Simulation summary

We ran DFT-r2SCAN on the (10-11) face of rhombohedral Ta7Fe6 [R-3m] (12.5 Å thick film) (remark: doubtful) and found that its electron work function is 4.14 eV. We ran DFT-PBEsol on a (001) film of TbScGe (about 8 Å thick, with Y for the outermost Tb) and found that its electron work function is 2.68 eV. We ran DFT-PBEsol on the (001) face of monoclinic Pt2AuZn6 [C2/m] (15.7 Å thick film) and found that its electron work function is 3.97 eV. We ran WC on the (11-20) surface of MoRu2Co [P-6m2] (5.4 Å film) (remark: doubtful) and found that its electron work function is 4.06 eV. When the (100) surface of ScRuPtSn [I-4m2] (10.7 Å film) is calculated with DFT-HSE06, the electron work function is 3.96 eV. When the (010) face of monoclinic Pb3S2Se [C2/c] (6.3 Å thick film) is calculated with optB86b-vdW, the electron work function is 4.48 eV. We ran DFT-PBEsol on the (100) face of tetragonal LaIrGa3 [I4mm] (8.6 Å thick film) and found that its electron work function is 3.95 eV. When the (100) face of orthorhombic Sr2InAs2 [Cmc2_1] (4.3 Å thick film) is calculated with DFT-HSE06 (remark: doubtful: this k-mesh is coarse for a metal), the electron work function is 3.47 eV. We ran DFT-r2SCAN on the (100) face of tetragonal Ca2Sc2Sb2P [I4/mmm] (12.1 Å thick film) and found that its electron work function is 3.25 eV. We ran DFT-r2SCAN on the (100) face of tetragonal AlSnS2 [I4/mcm] (7.8 Å thick film) and found that its electron work function is 3.76 eV. When the (110) face of tetragonal Pd5Zn4Al [P4/mmm] (8.6 Å thick film) is calculated with DFT-HSE06, the electron work function is 4.68 eV. When the (001) surface of Y2Au [Pnma] (13.3 Å film) is calculated with DFT (LDA), the electron work function is 2.21 eV. When the (11-20) surface of Hf4GaAsN2 [P-6m2] (6.6 Å film) is calculated with r2SCAN+SOC, the electron work function is 3.46 eV. When the (100) face of tetragonal CaNi2In2 [I4/mmm] (8.6 Å thick film) is calculated with v2-sregTM, the electron work function is 4.00 eV. We ran TM on the (010) face of monoclinic NbCrTe5 [P2_1/m] (9.6 Å thick film) and found that its electron work function is 4.85 eV. We ran DFT-PBEsol on the (110) face of cubic NbRhCuIn [F-43m] (6.7 Å thick film) and found that its electron work function is 4.51 eV. When the (001) surface of PdNi4Cu4 [I4/mmm] (7.1 Å film) is calculated with r2SCAN+rVV10, the electron work function is 4.73 eV. We ran r2SCAN+SOC on the (101) face of tetragonal CuAl2Se4 [I-42m] (9.5 Å thick film) and found that its electron work function is 5.97 eV. We ran DFT-r2SCAN on the (101) surface of Ag2Cu [P4/nmm] (8.2 Å film) and found that its electron work function is 4.30 eV. When the (10-10) face of hexagonal KSrBi [P6_3/mmc] (5.1 Å thick film) is calculated with DFT-PBEsol, the electron work function is 3.22 eV. We ran r2SCAN+rVV10 on the (11-20) face of rhombohedral Sc4PtNi2Au [R-3m] (6.8 Å thick film) and found that its electron work function is 3.66 eV. We ran DFT-r2SCAN on a neutral vacancy on the I sublattice in a sheet of Ca2MnI6 (36-atom host supercell) and found that its electron work function is 3.23 eV. When the (010) face of monoclinic V4W5 [C2/m] (4.3 Å thick film) is calculated with DFT-PBEsol, the electron work function is 4.76 eV. When the (11-20) face of rhombohedral RuCo2PtAl4 [R-3m] (6.2 Å thick film) is calculated with DFT-r2SCAN, the electron work function is 4.86 eV.